According to HSE06 + spin-orbit coupling, holes in the valence band of Hf$_2$N$_2$Se (P6$_3$/mmc, #194) has a Seebeck coefficient at 300 K (doping 1e+18 per cm³) of 472 μV/K, a Seebeck coefficient at 300 K (doping 1e+19 per cm³) of 277 μV/K, a Seebeck coefficient at 300 K (doping 1e+20 per cm³) of 108 μV/K and a Seebeck coefficient at 300 K (doping 1e+21 per cm³) of 36 μV/K.
According to r²SCAN, NaCa3OsO6 (R-3c) has a field gradient Vzz (Os) of 2.11 ×10²¹ V/m², a field gradient's asymmetry (Os) of 0.00, a quadrupole coupling size (Os) of 43.9 MHz and a highest NQR line (Os) of 22.0 MHz.
At the r2SCAN + spin-orbit coupling level, RhCo$_3$Mn$_4$ (I4/mmm, #139) shows an orbital moments (spins along c, Mn) of 0.017 μB and an orbital moments (spins along a, Mn) of 0.017 μB.
According to r2SCAN + spin-orbit coupling, MnCs$_2$F$_5$ (P4/mmm, #123) has an orbital moments (spins along a, Mn) of -0.003 μB.
According to r²SCAN, Pt$_2$Pd$_3$Sc$_4$ (C2/m, #12) has a field gradient Vzz (Pt) of -14.2 ×10²¹ V/m² and a field gradient's asymmetry (Pt) of 0.32.
At the r2SCAN with HSE06 band edges level, the point defect Th$_{i}$ in ThNF (R$\bar{3}$m, #166) (in the growth environment that most promotes this defect) (remark: further charges may be stable) shows a formation energy with Fermi level at valence band top (charge +3) of 0.11 eV.
According to r2SCAN+rVV10, the Mo$_2$C(010)/MgGeAs$_2$(101) interface has a shortest distance across of 2.23 Å and an interface dipole of -0.35 eV.
According to r2SCAN+U shifted to the HSE06 gap, Sr3LaMn2Ti2O12 (R-3m) has a direct absorption at 589 nm of 33 per μm.
According to r2SCAN + spin-orbit coupling, Li2GdIO6 (R-3) has an orbital moments (spins along c, Gd) of 0.015 μB and an orbital moments (spins along a, Gd) of 0.017 μB.
According to r2SCAN+rVV10, K8Br4Cl3 (C2/m) has a nearest neighbours (K–Cl) of 3.16 Å and a nearest neighbours (K–Br) of 3.21 Å.
According to r²SCAN, FeMg$_3$Y$_4$ (P4/mmm, #123) has a resistivity times mean free path along worst axis of 50.1 ×10⁻¹⁶ Ω m².
At the HSE06 level, Ti$_2$Pr$_2$O$_5$S$_2$ (I4/mmm, #139) shows a undoped Seebeck coefficient (900 K) of 60 μV/K.
At the HSE06 level, the point defect B$_{P}$ in zinc blende BP (remark: further charges may be stable) shows a transition level above valence band (0/-1) of 0.56 eV, a transition level below conduction band (0/-1) of 1.41 eV, a transition level above valence band (-1/-2) of 1.04 eV and a transition level below conduction band (-1/-2) of 0.93 eV.
According to r²SCAN, the 197Au nuclear gamma resonance (NGR) spectrum of In$_3$Au$_2$La$_2$ (C2/m, #12) has a quadrupole splitting (Au) of 0.75 mm/s, a field gradient Vzz (Au) of 7.07 ×10²¹ V/m² and a field gradient's asymmetry (Au) of 0.14.
At the r2SCAN + spin-orbit coupling level, MnFr$_3$Br$_5$ (I4/mcm, #140) shows a magnetic anisotropy constant of -0.0017 MJ/m³ and a magnetic anisotropy energy of -0.0038 meV per magnetic atom.
At the r2SCAN + spin-orbit coupling level, Co$_4$BaB$_4$ (P4$_2$/n, #86) shows a magnetic anisotropy constant of 0.098 MJ/m³, a magnetic anisotropy energy of 0.015 meV per magnetic atom, a magnetic anisotropy field of 1.0 T, a magnetic hardness parameter of 1.47 and a bound on the energy product of 11 kJ/m³.
At the HSE06 + spin-orbit coupling level, HfTe$_5$ (Cmcm, #63) shows a undoped conductivity over relaxation time (600 K) of 5.5 ×10¹⁸ per Ω m s and a undoped conductivity over relaxation time (900 K) of 14 ×10¹⁸ per Ω m s.
At the r²SCAN level, Sn$_6$PtSr$_2$ (Amm2, #38) shows a field gradient Vzz (Pt) of -10.2 ×10²¹ V/m² and a field gradient's asymmetry (Pt) of 0.32.
At the r²SCAN level, GaMn$_2$Ti$_3$ (P4/mmm, #123) shows an energy above hull of 17 meV/atom.
According to r²SCAN, Ca$_3$Ge$_2$ (P4/mbm, #127) has a net moment of 0.00 μB per atom.
At the r²SCAN level, the 197Au nuclear gamma resonance (NGR) spectrum of GaAu$_2$MgLa (I$\bar{4}$m2, #119) shows a quadrupole splitting (Au) of 1.62 mm/s, a field gradient Vzz (Au) of 13.2 ×10²¹ V/m² and a field gradient's asymmetry (Au) of 0.99.
At the r2SCAN+rVV10 level, Pu$_2$N$_2$F$_7$ (Cmmm, #65) shows a field gradient Vzz (N) of -11.8 ×10²¹ V/m², a field gradient's asymmetry (N) of 0.02, a quadrupole coupling size (N) of 5.84 MHz and a highest NQR line (N) of 4.40 MHz.
At the r2SCAN+rVV10 level, the LuPd(110)/FeB(001) interface shows a work of separation of 3.08 J/m², a shortest distance across of 2.32 Å and a contact potential of -1.13 eV.
According to r²SCAN, Li2ZnNpF8 (Cmmm) has an energy of formation of -3.30 eV per atom.